DFT results

compound & symmetry & theory & atomic volume [Å3/atom] \\
\hline
Na3ZnO(PO4) & P21 & DFT-r2SCAN & 13.2 \\